Calculated properties

1. RbNaCoMnSe3 [C2/m]: r2SCAN density 3.65 g/cm³, energy above competing phases 62 meV/atom, cohesive energy 3.42 eV/atom
2. Co4Al [I4/m]: r2SCAN density 7.69 g/cm³, energy above competing phases 91 meV/atom, cohesive energy 4.62 eV/atom, states at Fermi level 0.63 per eV per atom
3. Sc2Cr3O12 [P-3]: r2SCAN density 4.24 g/cm³, energy above competing phases 473 meV/atom, cohesive energy 5.01 eV/atom, states at Fermi level 0.23 per eV per atom
4. Mg3Fe9O15N [R3m]: r2SCAN density 4.65 g/cm³, energy above competing phases 59 meV/atom, cohesive energy 5.19 eV/atom
5. CuAuCrO5 [Pnma]: r2SCAN+U density 5.88 g/cm³, energy above competing phases 30 meV/atom
6. GaCrMoTe4 [R3m]: r2SCAN+rVV10 density 6.64 g/cm³, energy above competing phases 75 meV/atom, cohesive energy 3.57 eV/atom, states at Fermi level 0.25 per eV per atom
7. PrZn3MnN4 [P3m1]: r2SCAN density 6.44 g/cm³, energy above competing phases 88 meV/atom, states at Fermi level 0.27 per eV per atom
8. NiSi [Pmmn]: r2SCAN density 6.37 g/cm³, energy above competing phases 61 meV/atom, cohesive energy 5.07 eV/atom, states at Fermi level 0.25 per eV per atom; vs measured: NiSi (B31 (MnP type), Pnma): density = 5.86 g/cm³
9. NaGaSn [F-43m]: r2SCAN+rVV10 density 4.94 g/cm³, energy above competing phases 38 meV/atom, cohesive energy 2.75 eV/atom, states at Fermi level 0.05 per eV per atom
10. Fe4Al5 [I4/mmm]: r2SCAN density 5.07 g/cm³, energy above competing phases 77 meV/atom, cohesive energy 4.24 eV/atom, states at Fermi level 0.48 per eV per atom
11. MgCdZnO3 [P61]: r2SCAN density 5.28 g/cm³, energy above competing phases 72 meV/atom, cohesive energy 4.01 eV/atom
12. NaLi3Fe4Mo4O20 [Cm]: r2SCAN+U density 3.79 g/cm³, energy above competing phases 77 meV/atom
13. ZnMn2SiS5 [P21]: r2SCAN+rVV10 density 3.16 g/cm³, energy above competing phases 48 meV/atom, cohesive energy 4.13 eV/atom
14. Fe2O3 [Imma]: r2SCAN+U density 4.77 g/cm³, energy above competing phases 78 meV/atom; vs measured: Fe2O3 (maghemite): density = 5 g/cm³ (approximate, natural mineral)
15. Ba2Sc2Se5 [Cmcm]: r2SCAN density 4.90 g/cm³, energy above competing phases 99 meV/atom, cohesive energy 4.84 eV/atom
16. Y2FeS5 [P21]: r2SCAN+rVV10 density 4.31 g/cm³, states at Fermi level 0.09 per eV per atom
17. Y8MnFe4Sc2GaO24 [Cc]: r2SCAN density 5.56 g/cm³, energy above competing phases 27 meV/atom, cohesive energy 6.46 eV/atom
18. Zr2SiSe6 [P21/c]: r2SCAN+rVV10 density 4.87 g/cm³, energy above competing phases 6 meV/atom, cohesive energy 4.87 eV/atom
19. GdY3RuI5 [P1]: r2SCAN density 5.46 g/cm³, energy above competing phases 11 meV/atom, cohesive energy 4.16 eV/atom, states at Fermi level 0.19 per eV per atom
20. BiScSe3 [R-3]: r2SCAN+rVV10 density 5.99 g/cm³, energy above competing phases 74 meV/atom, cohesive energy 4.11 eV/atom
21. SrZn2AsP [P21/c]: r2SCAN density 5.03 g/cm³, energy above competing phases 3 meV/atom, cohesive energy 3.02 eV/atom
22. Ni3ZrO5 [P4/mmm]: r2SCAN+U density 6.58 g/cm³, energy above competing phases 372 meV/atom, states at Fermi level 0.40 per eV per atom
23. BiGeRuO7 [P21]: r2SCAN+rVV10 density 5.96 g/cm³, energy above competing phases 132 meV/atom, cohesive energy 4.52 eV/atom
24. HfTi5Cr6Ge6 [Amm2]: r2SCAN density 7.02 g/cm³, energy above competing phases 23 meV/atom, cohesive energy 4.55 eV/atom, states at Fermi level 0.46 per eV per atom
25. LuMoO3 [P-1]: r2SCAN+rVV10 density 9.01 g/cm³, energy above competing phases -19 meV/atom, cohesive energy 6.80 eV/atom
26. Ga2O3 [P63mc]: r2SCAN density 6.11 g/cm³, cohesive energy 4.90 eV/atom; vs measured: Ga2O3 (hexagonal): density = 6440 kg/m³, or 6.44 g/cm³; Ga2O3 (β, monoclinic, C2/m): cohesive energy = 4.9031 eV per atom (0 K)
27. BiIrO3 [R-3]: r2SCAN+rVV10 density 10.51 g/cm³, energy above competing phases 237 meV/atom, cohesive energy 4.63 eV/atom
28. Ni2C [Pnnm]: r2SCAN density 7.67 g/cm³, energy above competing phases 173 meV/atom, cohesive energy 5.47 eV/atom, states at Fermi level 0.21 per eV per atom
29. LaAg3SnO5 [P21/c]: r2SCAN+rVV10 density 7.51 g/cm³, energy above competing phases 53 meV/atom, cohesive energy 4.75 eV/atom
30. Na9Tl3NiCo7W6O32 [P1]: r2SCAN+U density 5.85 g/cm³, energy above competing phases 48 meV/atom
31. Bi2CuAlS5 [Cmc21], no spin: r2SCAN+rVV10 density 5.58 g/cm³, cohesive energy 3.79 eV/atom
32. HfTi2N4 [P2/c]: r2SCAN density 6.79 g/cm³, energy above competing phases 55 meV/atom, cohesive energy 6.69 eV/atom